DFT results

[RPBE//r2SCAN+rVV10] initially bare Ni(100), after adsorbing 12.5 S per nm², reaction 1/2 S2(g) → S(surface), 0.96 nm² cell (remark: r2SCAN+rVV10 missed its lab check; a rebuilt layer, which a real surface needn't reach; its electronic state is in doubt; this coverage is unstable against its neighbours, or a lower structure was missed): ΔEr averaged over coverage from 0 to this value = -1.81 eV, interval-averaged reaction energy (coverage from 8.3/nm² to the current coverage) = -0.45 eV
[r2SCAN+rVV10] initially bare Si0.5Ge0.5(100), with buckled dimers (p(2×2)), after adsorbing 4.9 Br per nm², reaction Br(g) → Br(surface), 1.23 nm² cell (remark: this method missed its lab check on metals; one random arrangement of the alloy): ΔEr averaged over coverage from 0 to this value = -3.38 eV
[RPBE//r2SCAN+rVV10] Ge(100)-p(2×2) + 1.6 O/nm², adsorbed on the bare buckled-dimer surface, reaction 1/2 O2(g) → O(surface), 1.28 nm² cell (remark: r2SCAN+rVV10 missed its lab check on metals; a rebuilt layer, which a real surface needn't reach): ΔEr averaged over coverage from 0 to this value = -2.02 eV, interval-averaged reaction energy (coverage from 0.8/nm² to the current coverage) = -1.97 eV
[rev-vdW-DF2//r2SCAN+rVV10] 2D monolayer MoS2 with substituted S sites at an areal density of 8.6 nm⁻² (2 O per site), reaction S(surface) + O2(g) → 2 O(surface) + 1/2 S2(g), 1.40 nm² cell (remark: not checked against measurements; a rebuilt layer, which a real surface needn't reach): ΔEr averaged over coverage from 0 to this value = -1.67 eV
[rev-vdW-DF2//r2SCAN+rVV10] rearranged form of fluorinated β-Ga2O3(010), with terminal F and bridging F, after replacing 2.2 O per nm² by 2 F each, reaction O(surface) + F2(g) → 2 F(surface) + 1/2 O2(g), 1.37 nm² cell (remark: not checked against measurements; a rebuilt layer, which a real surface needn't reach): ΔEr averaged over coverage from 0 to this value = -3.78 eV
[HSE06//r2SCAN+rVV10] bixbyite-type In2O3(111) prefluorinated with 3.4 F/nm² in bridge sites, after uptake of 3.4 HF/nm², reaction HF(g) → HF(surface, split or whole), 1.78 nm² cell (remark: not checked against measurements; a rebuilt layer, which a real surface needn't reach): ΔEr averaged over coverage from 0 to this value = -1.09 eV, interval-averaged reaction energy (coverage from 2.3/nm² to the current coverage) = -1.10 eV
[rev-vdW-DF2//r2SCAN+rVV10] Cu(111) + 4.6 Cl/nm² (adsorbed on the bare surface), reaction HCl(g) → Cl(surface) + 1/2 H2(g), 0.66 nm² cell (remark: r2SCAN+rVV10 missed its lab check): ΔEr averaged over coverage from 0 to this value = -1.09 eV
[RPBE//r2SCAN+rVV10] Mo(100) + 20.2 F/nm² (adsorbed on the bare surface), reaction HF(g) → F(surface) + 1/2 H2(g), 0.79 nm² cell (remark: r2SCAN+rVV10 missed its lab check; a rebuilt layer, which a real surface needn't reach; r2SCAN+rVV10's magnetism here may be an artefact): ΔEr averaged over coverage from 0 to this value = -0.64 eV
[HSE06//r2SCAN+rVV10] initially clean InP(110) after adsorption of 1.4 H atoms per nm², reaction 1/2 H2(g) → H(surface), 1.47 nm² cell (remark: r2SCAN+rVV10 missed its lab check on metals): ΔEr averaged over coverage from 0 to this value = -0.15 eV
[HSE06//r2SCAN+rVV10] pristine m-HfO2(-111) after substitution of S for 0.8 O/nm², reaction O(surface) + 1/2 S2(g) → S(surface) + 1/2 O2(g), 1.31 nm² cell (remark: not checked against measurements): ΔEr averaged over coverage from 0 to this value = 1.16 eV
[RPBE//r2SCAN+rVV10] initially bare Pt(111), after adsorbing 11.2 O per nm², reaction 1/2 O2(g) → O(surface), 0.80 nm² cell (remark: r2SCAN+rVV10 missed its lab check; a rebuilt layer, which a real surface needn't reach; r2SCAN+rVV10's magnetism here may be an artefact): ΔEr averaged over coverage from 0 to this value = -0.48 eV, interval-averaged reaction energy (coverage from 7.5/nm² to the current coverage) = -0.21 eV
[RPBE//r2SCAN+rVV10] β-Si3N4(10-10) after 6.0 exchange reactions per nm² on the bare surface, each replacing 2 N with 3 O, reaction 2 N(surface) + 3/2 O2(g) → 3 O(surface) + N2(g), 1.32 nm² cell (remark: not checked against measurements; the slab may be too thin): ΔEr averaged over coverage from 0 to this value = -10.20 eV
[RPBE//r2SCAN+rVV10] initially bare NiSi(010), in the setting Pnma, whose b is the shortest axis, after adsorbing 7.1 F per nm², reaction HF(g) → F(surface) + 1/2 H2(g), 1.13 nm² cell (remark: not checked against measurements; a rebuilt layer, which a real surface needn't reach; the starting surface has a lower form): ΔEr averaged over coverage from 0 to this value = -1.12 eV
[HSE06//r2SCAN+rVV10] GaN(0001) surface with 3/4 ML OH and 1/4 ML H2O atop Ga, after substitution of Br for 5.7 OH per nm², reaction OH(surface) + 1/2 Br2(g) → Br(surface) + 1/2 O2(g) + 1/2 H2(g), 1.05 nm² cell (remark: not checked against measurements; a rebuilt layer, which a real surface needn't reach; the polar slab has an unscreened field; the starting surface has a lower form): ΔEr averaged over coverage from 0 to this value = 1.56 eV
[RPBE//r2SCAN+rVV10] fluorinated rutile SnO2(110) with 4.7 terminal F/nm² and 4.7 bridging F/nm², plus 6.2 adsorbed HF/nm², reaction HF(g) → HF(surface, split or whole), 1.29 nm² cell (remark: not checked against measurements; a rebuilt layer, which a real surface needn't reach; sensitive to the slab's thickness): ΔEr averaged over coverage from 0 to this value = -0.27 eV, interval-averaged reaction energy (coverage from 4.7/nm² to the current coverage) = -0.28 eV
[RPBE//r2SCAN+rVV10] silicon (100) surface, initially bare with p(2×2) buckled dimers, after adsorption of 1.7 × 10¹⁴ HCl molecules/cm², reaction HCl(g) → HCl(surface, split or whole), 1.18 nm² cell (remark: r2SCAN+rVV10 missed its lab check on metals): ΔEr averaged over coverage from 0 to this value = -2.35 eV, interval-averaged reaction energy (coverage from 0.8/nm² to the current coverage) = -2.39 eV
[r2SCAN+rVV10] initially clean amorphous Al2O3 after adsorption of 5.4 HCl/nm², reaction HCl(g) → HCl(surface, split or whole), 1.11 nm² cell (remark: not checked against measurements; a rebuilt layer, which a real surface needn't reach; one patch of a glass that a learned potential made): ΔEr averaged over coverage from 0 to this value = -1.50 eV, interval-averaged reaction energy (coverage from 2.7/nm² to the current coverage) = -0.96 eV
[r2SCAN+rVV10] Al(111) + 4.8 Br/nm² (adsorbed on the bare surface), reaction HBr(g) → Br(surface) + 1/2 H2(g), 0.83 nm² cell (remark: this method missed its lab check; a rebuilt layer, which a real surface needn't reach): ΔEr averaged over coverage from 0 to this value = -1.37 eV
[rev-vdW-DF2//r2SCAN+rVV10] 4H-SiC(0001), with one H on each top Si atom, after adsorbing 3.1 HCl per nm², reaction HCl(g) → HCl(surface, split or whole), 0.98 nm² cell (remark: r2SCAN+rVV10 missed its lab check on metals; a rebuilt layer, which a real surface needn't reach; on the hexagonally stacked one of this polytype's two terraces): ΔEr averaged over coverage from 0 to this value = -0.47 eV, interval-averaged reaction energy (coverage from 2.0/nm² to the current coverage) = -0.38 eV
[RPBE//r2SCAN+rVV10] initially bare wurtzite ZnO(10-10) with 6.0 O/nm² each replaced by 2 Br, reaction O(surface) + 2 HBr(g) → 2 Br(surface) + H2O(g), 1.34 nm² cell (remark: not checked against measurements): ΔEr averaged over coverage from 0 to this value = -1.44 eV, interval-averaged reaction energy (coverage from 4.5/nm² to the current coverage) = -0.40 eV
[rev-vdW-DF2//r2SCAN+rVV10] rearranged model of F-containing a-SiO2 with HF adsorbed at an areal density of 4.1 nm⁻², reaction HF(g) → HF(surface, split or whole), 1.45 nm² cell (remark: not checked against measurements; a rebuilt layer, which a real surface needn't reach; one patch of a glass that a learned potential made): ΔEr averaged over coverage from 0 to this value = -0.68 eV, interval-averaged reaction energy (coverage from 2.8/nm² to the current coverage) = -0.66 eV
[HSE06//r2SCAN+rVV10] MgO(111) pre-hydroxylated to 13.1 bridging OH/nm², with 6.6 OH/nm² subsequently displaced by Cl, reaction OH(surface) + 1/2 Cl2(g) → Cl(surface) + 1/2 O2(g) + 1/2 H2(g), 0.92 nm² cell (remark: not checked against measurements): ΔEr averaged over coverage from 0 to this value = 1.81 eV
[rev-vdW-DF2//r2SCAN+rVV10] hydroxylated (0001) face of hexagonal-phase La2O3 in a rearranged configuration with OH, after adsorbing 3.3 molecules of HF per square nanometer, reaction HF(g) → HF(surface, split or whole), 1.20 nm² cell (remark: not checked against measurements; a rebuilt layer, which a real surface needn't reach): ΔEr averaged over coverage from 0 to this value = -1.91 eV, interval-averaged reaction energy (coverage from 1.7/nm² to the current coverage) = -2.01 eV
[RPBE//r2SCAN+rVV10] rearranged form of fluorinated rutile TiO2(110), with terminal F and bridging F, after replacing 0.9 O per nm² by 2 F each, reaction O(surface) + F2(g) → 2 F(surface) + 1/2 O2(g), 1.15 nm² cell (remark: not checked against measurements; sensitive to the slab's thickness): ΔEr averaged over coverage from 0 to this value = -3.75 eV
[rev-vdW-DF2//r2SCAN+rVV10] Ir(111) + 11.8 F/nm² (adsorbed on the bare surface), reaction HF(g) → F(surface) + 1/2 H2(g), 0.76 nm² cell (remark: r2SCAN+rVV10 missed its lab check): ΔEr averaged over coverage from 0 to this value = 0.31 eV
[r2SCAN+rVV10] Ru(0001), with a quarter layer of O in hcp hollows (2×2), after adsorbing 15.9 F per nm², reaction 1/2 F2(g) → F(surface), 1.01 nm² cell (remark: this method missed its lab check; a rebuilt layer, which a real surface needn't reach): ΔEr averaged over coverage from 0 to this value = -2.61 eV, interval-averaged reaction energy (coverage from 11.9/nm² to the current coverage) = -2.03 eV
[rev-vdW-DF2//r2SCAN+rVV10] initially clean GaAs(110) after adsorption of 5.9 Cl atoms per nm², reaction Cl(g) → Cl(surface), 1.35 nm² cell (remark: r2SCAN+rVV10 missed its lab check on metals; a rebuilt layer, which a real surface needn't reach): ΔEr averaged over coverage from 0 to this value = -3.25 eV
[r2SCAN+rVV10] initially bare AlN(10-10), after adsorbing 19.4 F per nm², reaction 1/2 F2(g) → F(surface), 0.93 nm² cell (remark: not checked against measurements; a rebuilt layer, which a real surface needn't reach): ΔEr averaged over coverage from 0 to this value = -3.94 eV, interval-averaged reaction energy (coverage from 13.0/nm² to the current coverage) = -3.66 eV
[rev-vdW-DF2//r2SCAN+rVV10] hydroxylated monoclinic ZrO2 (-111) slab, 4.5 bridging OH per nm², 3.0 OH per nm² replaced by Cl, reaction OH(surface) + 1/2 Cl2(g) → Cl(surface) + 1/2 O2(g) + 1/2 H2(g), 1.33 nm² cell (remark: not checked against measurements): ΔEr averaged over coverage from 0 to this value = 1.13 eV
[r2SCAN+rVV10] amorphous InGaZnO4 slab with 6.9 H adatoms per nm² on its originally bare surface, reaction 1/2 H2(g) → H(surface), 1.16 nm² cell (remark: not checked against measurements; a rebuilt layer, which a real surface needn't reach; one patch of a glass that a learned potential made): ΔEr averaged over coverage from 0 to this value = -0.52 eV, interval-averaged reaction energy (coverage from 5.2/nm² to the current coverage) = -0.23 eV